F_Ti in TiSi(210) (Si/Ti-terminated, site depth 0.8 Å), axes b < c < a, F relaxes off the site; r2SCAN+rVV10 on rescaled rev-vdW-DF2 geometries (remark: the same calculation in rev-vdW-DF2 missed its lab check on pure metals; metastable, as the impurity lies lower away from the site); incorporation energy of F in place of Ti (F supplied by gaseous HF minus ½ H2, displaced atom going to crystalline Ti): 2.36 eV; segregation energy relative to the equivalent site 5.1 Å below the surface (negative if this site is favored): -1.77 eV
reaction Al(SH)(g) → Al(g) + SH(g); B2GP-PLYP-D3(BJ)//ωB97X-D3(BJ) (remark: not checked against measurements); bond dissociation energy at 0 K: 3.86 eV
an isolated pair of neutral Kr and Bi atoms, lowest electronic state found, relative to the separate atoms; scalar-relativistic PBE0 (remark: not checked against measurements; lacks spin-orbit coupling, which matters here); interaction energy ΔE_int at 1.8 Å: 14.90 eV; interaction energy ΔE_int at 2 Å: 7.645 eV; interaction energy ΔE_int at 2.2 Å: 4.130 eV; interaction energy ΔE_int at 2.4 Å: 2.472 eV; interaction energy ΔE_int at 2.6 Å: 1.736 eV; interaction energy ΔE_int at 2.8 Å: 0.976 eV
amorphous WO3 with 4.1 × 10¹⁴ OH/cm² (model of W native oxide), MoO2Cl2 adsorbed on a full inhibitor layer of acetic acid (bound by AcOH + OH* → C2H3O2* + H2O; 3.4 per nm²), A = 1.46 nm² per cell; r2SCAN+rVV10 (remark: not checked against measurements; one patch of a glass that a learned potential made); adsorption energy for molecular (undissociated) adsorption, negative if favourable: -0.93 eV
gas-phase reaction Hf(N(CH3)2)4 + SiH(NH2)3 → HfH(N(CH3)2)3 + Si(NH2)3(N(CH3)2), second reactant: a molecular model of a hydride on nitride; surface modeled: silicon nitride; ωB97X-D3(BJ); ΔS of reaction at 1 bar and 298 K: -16.6 J/(mol K); zero-point energy difference (products minus reactants): 2.4 kJ/mol
[Co(CH5N)(H2O)5]²⁺(aq), octahedral, quartet, ligand bound by 1 amine N; ligand, in any protonation state: methylamine; B3LYP-D4/C-PCM with 12 explicit outer waters; average bond distance between Co and the amine N of the ligand: 2.132 Å; average Co–OH₂ bond length: 2.164 Å; hydrogen-bond number NHB (donor: solute, acceptor: outer waters): 10; number of H-bonds accepted by the solute from the outer waters: 4
bare Cu(111), reaction [CH3S]* + HfCl4 → Cl* + [CH3S]HfCl3 at a full inhibitor layer of methanethiol (bound by MeSH → CH3S* + ½ H2; 6.1 per nm²), less one molecule per cell,, 1.48 nm² cell, gas at 10 Pa; transition-state theory on rev-vdW-DF2//r2SCAN+rVV10 (remark: not checked against measurements; no saddle was found; the products lie above the transition state; with estimated vibrations); lg of the reactive collision probability at the surface at 250 °C: -4.7
fcc polycrystalline Rh interconnect with a 2 nm dielectric liner, trench aspect ratio (depth:width) of 2, 295 K, walls fully diffuse, grain size = linewidth; LAK + a Boltzmann-Landauer line model (remark: not checked against measurements; some of the line model's inputs missed their lab checks; the functionals differ widely on the bulk resistivity); linear resistance (R per unit length) of the line in a 10 nm wide trench: 1500 Ω/μm; linear resistance (R per unit length) of the line in a 15 nm wide trench: 374 Ω/μm; linear resistance (R per unit length) of the line in a 20 nm wide trench: 161 Ω/μm; linear resistance (R per unit length) of the line in a 50 nm wide trench: 16.0 Ω/μm
beta-Si3N4 in P63/m, Mg on Si's site, charge 0, Cs symmetry, local vibrational mode: the 5th highest of 6, mostly of atoms other than the defect's Mg, in a phonon gap; DFT (r2SCAN) (remark: its lab check passed, but had no case like this; a nearby empty level may soften the modes too much); harmonic wavenumber: 823 1/cm; harmonic frequency with ²⁶Mg replacing ²⁴Mg at the defect's Mg site: 820 1/cm; harmonic frequency ω with nitrogen-15 substituted for one nitrogen-14 atom at a distance of 1.92 Å from the defect's magnesium: 808 1/cm
H2O2 adsorption on Si0.5Ge0.5(100), each dimer OH-terminated at Si and H-terminated at Ge, in an alternating (zigzag) arrangement along the row, coverage 0.82 per nm², reacted: split into O (on Si), OH (on Si) and OH2 (with OH from the surface, unbound), 1 O-O and 1 O-H bonds opened; rev-vdW-DF2//r2SCAN+rVV10 (remark: not checked against measurements; one random arrangement of the alloy; other products may be lower); reactive chemisorption energy, gas-phase reference (negative = exothermic): -5.37 eV
interstitial H in amorphous In-Ga-Zn-O with an In:Ga:Zn atomic ratio of 5:1:6; HISS + transition-state theory with r2SCAN prefactors (remark: a learned potential made the glass; the activation energy is too high, to judge by measurements); SD over samples of the activation energy for defect diffusion (charge +1, 100–400 °C): 0.11 eV
TMS-capped α-cristobalite SiO2(101) (2.4 OTMS/nm², 2.4 OH/nm²), etch step (*O)Si(CH3)3 + HF(g) + H2O(g) → *OH + H2O(g) + SiF(CH3)3(g) (HF breaking the last Si-O back bond, with H2O as the proton's relay), surface area of 1.63 nm² per cell; r2SCAN+rVV10; QTAIM charge of the reacting Si atom in the transition state: 3.06 e; QTAIM charge of the reacting F atom in the transition state: -0.85 e
iPrOH adsorbed on bare RuO2(110), coverage 0.85 per nm², intact; rev-vdW-DF2 (remark: the same calculation in r2SCAN+rVV10 missed its lab check); E_slab+ads − E_slab − E_ads,free: -1.74 eV
Na2Si2O5 with an amorphous structure, reaction Si-O + H2O → Si-OH + H-O of one molecule with one Si-O bond, one representative site: d(Si–O) = 1.63 Å, attacked Si neighbors 4 O, leaving O neighbors 2 Si + 1 Na, ∠Si–O–X = 117°, 122° from this bond; transition-state theory on r2SCAN+rVV10 (remark: not checked against measurements; a learned potential made the glass; other bonds change too; the search is unsure in glasses with a metal; the highest of 2 saddles; rough, as the saddle's unstable mode wasn't resolved; a higher saddle may lie on the way; no tunnelling or back reaction); log10 of the reaction rate per bond in s⁻¹ at 400 °C, in equilibrium with the gas at 1 bar: -5.0; log10 of the reaction rate per bond in s⁻¹ at 900 °C, in equilibrium with the gas at 1 bar: -0.8
amorphous AlOF, reaction Al* + F* + Al(CH3)3(g) → Al(CH3)* + AlF(CH3)2(g) at a top Al atom (originally bonded to 4 F and 2 O), in a rebuilt form of the surface, 1.39 nm² cell; ωB97M-V//r2SCAN+rVV10 (remark: not checked against measurements; one site of one small amorphous model); ΔE of ligand uptake: -0.03 eV
clean (10-10) surface of AlN, etch step (*Cl)2(*N)AlCl → the surface without it + AlCl3(g) (AlCl3 leaving; once the site has reacted with 3 Cl2), surface area of 0.93 nm² per cell; ωB97M-V//r2SCAN+rVV10 (remark: not checked against measurements; no saddle was found); kinetic barrier: 2.61 eV